optB88-vdW//rev-vdW-DF2 run on EtCp-covered Rh(111), surface cell area 1.57 nm² (remark: not checked against measurements; a forced packing, past saturation) finished: average formation energy per adsorbed species at 3.8 per square nanometre, relative to CH₄ and H₂ in the gas phase = 5.89 eV
PW6B95-D3(BJ)//ωB97X-D3(BJ) run on gas-phase protolysis Mo(CH2CHCH2)Cp(CO)2 + HCOOH → Mo(HCOO)Cp(CO)2 + CH3CHCH2 (remark: the same calculation in ωB97M-V missed its lab check on transition metals' reaction enthalpies) finished: enthalpy change of the reaction at 298 K = -8.0 kJ mol⁻¹
r²SCAN ΔSCF run on beta-gallium oxide (C2/m), gallium-site aluminum, charge 0, on the Ga site with 6 O at 1.94 to 2.07 Å, atom: O with 2 Ga at 1.84 to 1.95 Å and 1 Al at 1.88 Å, 1.9 Å from the defect (remark: such values missed their lab check) finished: O 1s XPS chemical shift vs. the equivalent site in the defect-free crystal = 0.00 eV, O 1s core-level binding energy shift relative to the average over O sites in the perfect crystal = -0.23 eV, initial-state O 1s binding-energy shift with respect to the corresponding site in the pristine crystal = -0.17 eV, final-state relaxation contribution to the O 1s BE shift from the perfect-lattice value at the same site = 0.17 eV
PBEsol (partly with r²SCAN force constants) + T-matrix and Boltzmann transport run on aluminum nitride, aluminum-site cerium, charge +1, defect conc. 1E20 cm-3, w/o free-carrier scattering (remark: the same calculation in r2SCAN missed its lab check on dopants that give free carriers; the defect's scattering is probably a little low) finished: avg. phonon-defect scattering rate (ΔIFC only, f = 2 THz) = 3.5 ns⁻¹, avg. phonon-defect scattering rate (ΔIFC only, f = 3 THz) = 37 ns⁻¹, avg. phonon-defect scattering rate (ΔIFC only, f = 4 THz) = 300 ns⁻¹, avg. phonon-defect scattering rate (ΔIFC only, f = 6 THz) = 120 ns⁻¹, avg. phonon-defect scattering rate (ΔIFC only, f = 8 THz) = 100 ns⁻¹, avg. phonon-defect scattering rate (ΔIFC only, f = 12 THz) = 41 ns⁻¹
scalar-relativistic r²SCAN run on isolated neutral C–Cs diatomic system, spin-polarized (unrestricted), lowest state found finished: expectation value of the total spin-squared operator S² at r = 1.6 Å = 0.76, expectation value of the total spin-squared operator S² at r = 1.8 Å = 0.76, expectation value of the total spin-squared operator S² at r = 2 Å = 3.76, expectation value of the total spin-squared operator S² at r = 2.2 Å = 3.76
B2GP-PLYP-D3(BJ)//ωB97X-D3(BJ) run on the gas-phase dissociation Ni(C2H4) → Ni + C2H4 (remark: not checked against measurements) finished: bond dissociation energy D_0 = 1.98 eV
r²SCAN+rVV10 run on Si(100)-(2×1) with the dangling bond of each dimer atom saturated by H, band of the rock of CH3 bonded to N (mixed with the rock of CH3 bonded to C; the lower in wavenumber of 2 such; 5 modes per cell) at the reacting site after the step Si-H* + Hf(NEtMe)4 → Si-Hf(NEtMe)3* + HNEtMe, cell area 1.2 nm² (remark: the product may have lower forms) finished: lowest harmonic frequency in the band = 1095 1/cm, harmonic vibrational frequency of the band's highest mode = 1130 1/cm
HISS run on interstitial hydrogen in amorphous indium gallium zinc oxide (In:Ga:Zn = 3:1:1), mean over sites, Fermi level at the conduction band minimum, against ½H₂ (remark: a learned potential made the glass; not checked against measurements) finished: formation energy at charge +1 = -0.65 eV, q = -1 formation energy (hydride-only data for q = -1) = 0.96 eV
ωB97X-D3(BJ) run on gaseous [(ZnF2)2]⁺, doublet, rearranged, cation of: zinc difluoride dimer finished: minimum Hirshfeld charge on a single Zn atom = 0.85 e, Hirshfeld charge of the most positive zinc atom = 0.90 e, minimum Hirshfeld charge on a single F atom = -0.29 e, Hirshfeld charge of the most positive fluorine atom = -0.11 e, lowest spin population on an individual zinc atom from Hirshfeld analysis = -0.01, highest Zn Hirshfeld spin population = 0.00
optB86b-vdW run on bilayer of H-MoSTe (Te-Mo-S from the bottom) on WSe2 in AbA BcB stacking, stacking written from the bottom layer up, anion sites capitalized, lattice mismatch fully accommodated by strain (remark: not checked against measurements; sensitive to the choice of valence shells) finished: spacing of the atomic planes bounding the van der Waals gap = 3.420 angstrom
DFT-HSE06 run on titanium vacancy in free-standing single-layer TiS₃ (remark: the same atoms are lower as another defect; such values missed their lab check) finished: (0/-) defect level above the top of the valence band = 0.95 eV, (0/-) defect level below the bottom of the conduction band = 0.14 eV, (0/-1) charge transition level relative to the vacuum level = -4.82 eV
DFT-r2SCAN run on an O vacancy near the interface of amorphous Al2O3 on amorphous InGa3Zn2O8, 0.3 Å into the amorphous InGa3Zn2O8 from interface 1 (remark: one site in one model; a metastable level in HSE06; the glass itself may hold the carrier; the same calculation in HSE06 missed its lab check) finished: E_t − E_v (+1/0), a-InGa₃Zn₂O₈ = 1.24 eV
DFT-HSE06 run on an O vacancy near the interface of SiO2 on 4H-SiC(11-20), 0.6 Å into the amorphous SiO2 from interface 1, at a site bonded to 2 Si (remark: one site in one model; this method missed its lab check) finished: E_t − E_v (+1/0), a-SiO₂ = 2.52 eV, (+1/0) charge transition level below the CBM of amorphous SiO₂ = 4.95 eV
r²SCAN+rVV10 run on wurtzite Al0.75Sc0.25N with Ca on 4.17% of the cation sites and Hf on 4.17% of the cation sites, stress-free, one quasi-random Al32Sc12Hf2Ca2N48 cell, single domain finished: clamped-ion piezoelectric constant e33 = -0.50 C/m², e33, ionic part = 2.79 C/m², C33 (clamped-ion) = 371 GPa
HSE06 ΔSCF on r²SCAN+rVV10 geometries run on amorphous SiO₂ surface with OH at an areal density of 4.1 nm⁻², O atom (in C8H11O2Si; bonded to C and Si; accepting an H bond from O) of the adsorbed product of the step O-H* + SiPh(OMe)3 → O-SiPh(OMe)2* + MeOH, coverage = 0.69/nm2 (remark: its lab check passed, but had no case like this; one small patch, and a learned potential made the glass; the surface is metastable, as it has a lower form; the product may have lower forms) finished: O 1s core-electron binding energy (CEBE) from the adsorbate-free substrate's vacuum level on a scale anchored to one measured line = 538.38 eV, O 1s CLS relative to the substrate component = 0.21 eV
one-shot HSE06 on r²SCAN+rVV10 orbitals and geometries run on slab model of the orthorhombic Pbcn Hf₀.₅Zr₀.₅O₂ (100) surface (free-standing, 6 cation layers), indexed using lattice parameters 4.9, 5.7 and 5.2 Å, alternating planes of hafnium and zirconium, uptake of 1 H₂O per 30 Å² cell on each face (remark: the same calculation in r2SCAN+rVV10 missed its lab check) finished: surface energy σ (mean of both faces, relative to the crystal and free H2O at 0 K) = 0.92 J m-2, total-energy change on adsorption per H₂O added to the pristine slab (negative if stabilizing) = -1.791 eV